Computed values

Task: estimate the RPBE//rev-vdW-DF2 result for the reaction Si2Cl6* → 2 SiCl3* on Si-terminated CoSi2(111) precovered with 0.7 iPr-dad per nm² (1.49 nm² cell, iPr-dad: 1,4-diisopropyl-1,4-diazabutadiene) (remark: only an estimate, as no saddle converged; the clean surface's cell may differ in width; the clean surface's value is doubtful).
Answer: change in transition-state energy from the clean surface, with both energies relative to the gas 0.21 eV

Q: What does PBEsol ΔSCF on r²SCAN+rVV10 geometries give for a Hf atom (bonded to 4 N, and to O of the surface) of intact adsorbed Hf(NEtMe)4 on clean (111) facet of bixbyite-structured In2O3 (adsorption density 0.56 nm⁻²) (remark: not checked against measurements; less sure for a transition metal in a compound)?
A: The Hf 4f7/2 BE shift (ref. Hf bound to 4 N in gaseous TEMAH) is 0.74 eV.

Task: estimate the PBEsol on HSE06 geometries result for Os on Al's site in α-Al2O3 (R-3c) (charge +3, spin 1, about C1 symmetry, nucleus: Os with 6 O at 1.83 to 1.96 Å, part of the defect and with the most spin) (remark: transition-metal guests' couplings missed their lab check; the orbital term is left out, and may be large; the isotropic part lacks core polarization).
Answer: b(¹⁸⁹Os) (with A∥ = a + 2b) 33.6 MHz

Q: What does DD-r²SCAN give for Hf on Si's site next to a vacancy of N in beta-Si3N4 (P63/m) (on the N site with 3 Si neighbours at a mean 1.73 Å, net spin 0 μB at charge +1 and 1 μB at charge 0) (remark: such barriers missed their lab check, and real ones can be far lower)?
A: The classical barrier to hole trapping by the defect in charge state 0, from configuration-coordinate curves is 1.08 eV and the activation barrier for capture of a hole at charge 0, Marcus model is 0.82 eV.

Task: estimate the r²SCAN+rVV10 result for a wurtzite Al0.67Sc0.33N(0001) film sandwiched between two Pt(111) electrodes under short-circuit boundary conditions (8 cation planes thick, ordered alloy with zigzag chains of the rarer cation, fcc Pt strained to fit the film, abrupt single-domain model, with Ga in place of all the outermost cations at its top interface, polarized away from the top interface, at the interface that the polarization points away from) (remark: not checked against measurements).
Answer: d(outermost film cations–first electrode plane) 2.60 angstrom, corrugation of the electrode plane nearest the film 0.34 angstrom, Bader charge per unit area of the electrode half nearer the interface 1.16 e/nm², mean N Bader charge (outermost N sites of the film) -1.38 e and maximum height of the film's N atoms above its outermost cation plane 0.54 angstrom

Q: What does r²SCAN molecular dynamics give for one impact of a neutral 35 eV Ar atom on Si0.5Ge0.5(100)-(2×1), with one Cl on each dimer atom (incident along the normal, aimed at a point 0.1 Å from the middle of the widest gap between the top atoms, on a line that passes 1.85 Å from Ge 1.2 Å below the top and 0.23 Å from Ge 2.5 Å below the top, slab at 0 K, at the moment of the greatest force on the projectile) (remark: one trajectory, not a mean)?
A: The instantaneous force on the projectile is 63.3 eV/Å, the projectile–Ge nearest-neighbor distance is 1.46 angstrom and the instantaneous projectile kinetic energy is 5.03 eV.

Task: estimate the transition-state theory with Eckart tunneling on PBE0-D3(BJ)//ωB97X-D3(BJ) result for the vapor-phase ligand metathesis of Mo(CH3)3F3 with Al(CH3)3 giving Mo(CH3)4F2 and Al(CH3)2F (remark: not checked against measurements; in ωB97M-V at 300 °C it's limited by collisions, so only an upper bound; overstated, as the saddle lies below the reactants).
Answer: log10 of the bimolecular rate constant in cm³/(molecule·s) at 100 °C (high-pressure limit) -9.5, log10 of the bimolecular rate constant in cm³/(molecule·s) at 200 °C (high-pressure limit) -9.5, log10 of the bimolecular rate constant in cm³/(molecule·s) at 300 °C (high-pressure limit) -10.1 and log10 of the bimolecular rate constant in cm³/(molecule·s) at 400 °C (high-pressure limit) -10.8

Task: estimate the ωB97M-V//r²SCAN+rVV10 result for the reaction SiH2(g) → SiH2* (addition to dangling bonds; the Si atom bridges the two sites) at two neighbouring top atoms (bare C and bare C) on otherwise H-covered diamond(111) (0.88 nm² cell) (remark: not checked against measurements; a structure isn't fully relaxed; its electronic state is in doubt; one of the step's bonds has already formed).
Answer: precursor-state adsorption energy before reaction (negative = bound) -2.71 eV

Q: What does HSE06 give for cadmium-site carbon in Mg3CdTe4 (P-43m, cubic) (alloy with ordered site occupancies) (remark: spin-orbit coupling matters here, and is left out; the host's gap may be too narrow)?
A: The E(2−/−) - E_VBM is 2.41 eV and the E_CBM - E(2−/−) is 0.34 eV.

Task: estimate the r2SCAN result for a vacancy–vacancy defect pair (V_{O}–V_{O}) in HfZrO4 (Pc, monoclinic) (first O site with 2 Hf and 1 Zr neighbours (average 2.11 Å), second O site with 2 Hf and 2 Zr neighbours (average 2.19 Å), total moment 1 μB in the +3 charge state and 0 μB in the +2 state, +3 state in a metastable structure) (remark: one charge is never the lowest (negative U); the pair isn't bound at some charges; such values missed their lab check).
Answer: Franck–Condon relaxation energy in charge state +3 after a vertical transition from charge state +2 0.93 eV, S (q = +3, from the q = +2 geometry) 27, effective phonon energy at charge +3, +3/+2 configuration coordinate 27 meV, Franck–Condon relaxation energy in charge state +2 after a vertical transition from charge state +3 0.89 eV, S (q = +2, from the q = +3 geometry) 25 and effective phonon energy at charge +2, +3/+2 configuration coordinate 28 meV

Q: What does r2SCAN give for an In atom (bonded to 5 O and 1 H; to 6 O without the defect; 2.06 Å from the defect) at an O vacancy holding one H (charge +1; as H on metal; the missing O was bonded to 2 In and 1 Ga; nearest metals Ga at 1.9 Å, In at 2.1 Å, In at 2.2 Å, In at 3.4 Å and In at 3.6 Å) in amorphous indium-gallium oxide (2:1 In:Ga) (remark: such values missed their lab check, which had only other elements; a learned potential made the glass)?
A: The ¹¹⁵In quadrupole coupling C_Q (eQV_zz/h) is -212 MHz and the EFG asymmetry parameter η is 0.28.

Task: estimate the r2SCAN result for Zn2SnO4 (P4122) with 3.12% of the Zn atoms replaced by Hf (7.7×10²⁰ cm⁻³) (dopants neutral and periodically repeated, 6-fold coordinated by O, cell held at the undoped r2SCAN lattice) (remark: not checked against measurements).
Answer: SOC-induced change in E_F − E_CBM (undoped host, rigid-band approximation, same electron concentration) 0.000 eV

Task: estimate the LAK + Landauer transport result for substitutional Ru (Ni site) at the (101) twin boundary of NiSi in the MnP structure (boundary loaded with 0.99 solute atoms per nm²) (remark: the same calculation in r2SCAN missed its lab check on pure metals' clean boundaries; a lower structure may exist; the solute hardly binds there; the solute's site lies off the boundary plane; may not be converged).
Answer: segregation-induced change in GB specific resistance 0.42 fΩ m², specific resistance 2.17 fΩ m², mean electron reflectivity 57.3 % and area-normalised Landauer conductance, G/A 0.2641 ×10¹⁵ S/m²

Q: What does r2SCAN give for cubic SrTiO3 (Pm-3m) doped with Cl on 1.23% of the O sites (6.2×10²⁰ cm⁻³) (neutral dopants arranged periodically, fixed undoped r2SCAN cell, without spin-orbit interaction) (remark: not checked against measurements; forms that distort the whole host were lower)?
A: The band velocity at the Fermi surface normalized to the undoped band's (corrected for the dopant array's band folding) is 0.99, the unfolded spectral weight at the Fermi level is 96 %, the Cl character of the band at the Fermi surface is 0.1 % and the projected weight of the undoped band on the atom to be replaced, at the Fermi surface is 0.0 %.

Q: What does PBEsol ΔSCF on r²SCAN+rVV10 geometries give for a Cl atom (bonded to 2 Cu of the surface; one of 2 alike) of reacted Si2Cl6 (split into Cl4Si2 (on Cu and O) and 2 × Cl (on Cu)) on clean Cu2O(111) surface (adsorption density 0.81 nm⁻²) (remark: not checked against measurements; another termination may be more stable; the surface is metastable, as it has a lower form; other products may be lower)?
A: The Cl 2p3/2 binding energy minus that of Cl bonded to Si in gaseous Si2Cl6 is -3.26 eV.

Task: estimate the TASK result for In on Hf's site near the interface of amorphous HfO2 on amorphous In2O3 (5.4 Å into the amorphous HfO2 from interface 1, at a site bonded to 7 O) (remark: one site in one model; a metastable level in HSE06; includes a wider rearrangement of the stack; involves a charge at which the stack's own anions bond to each other; the same calculation in HSE06 missed its lab check).
Answer: ε(+1/0) − E_VBM, a-In2O3 0.76 eV